r²SCAN-L predicts that CaAu2In (Fm-3m) has a mean atomic volume of 21.8 Å³ per atom.

RPA@r²SCAN gives CsSrH2F (P4/mmm, #123) an E_f of -1.54 eV per atom.